## gaseous SiMe3(NEt2), name: (diethylamino)trimethylsilane
ωB97X-D3(BJ) results
Hirshfeld charge on Si: 0.41 e
lowest Hirshfeld charge on a single methyl ligand: -0.11 e
Hirshfeld charge per methyl ligand (most positive value): -0.09 e
Hirshfeld partial charge on the diethylamino group: -0.10 e